Within rev-vdW-DF2, the band of the O-H stretch of weakly hydrogen-bonded OH bonded to Si (the lower in wavenumber of 2 such; one mode per cell) at the reacting site before the step O-H* + BCl3 → O-BCl2* + HCl on hydroxylated (101) face of α-cristobalite SiO2 with 4.9 OH nm⁻² present as single silanols (A_cell = 1.6 nm²) (remark: not checked against measurements) is found to have an infrared intensity per cell for polarization perpendicular to the surface of 17 km/mol.